Compound  System  Functional  Remark  Result
GeS2 in non-crystalline form  reaction Ge-S + HBr → Ge-Br + H-S of one molecule with one Ge-S bond, site selected for a low-lying product state, Ge–S distance 2.14 Å, first shell of 3 S for the attacked Ge and 2 Ge for the leaving S, Ge–S–Ge = 104°  PBE0-D3(BJ) on r2SCAN+rVV10 geometries  a learned potential made the glass  calculated zone-centre energy gap of the cell prior to the molecule's arrival 2.79 eV
amorphous Si4O5N2  reaction Si-N + HBr → Si-Br + H-N of one molecule with one Si-N bond, at one 1.75 Å bond picked for a low transition state, with the attacked Si bonded to 2 O and 2 N, and the leaving N to 3 Si at angles of 115° and 129° to the bond  PBE0-D3(BJ) on r2SCAN+rVV10 geometries  a learned potential made the glass  calculated zone-centre energy gap of the cell prior to the molecule's arrival 6.73 eV; calculated reactant-state energy gap of the cell at the Gamma point (molecule alongside) 6.73 eV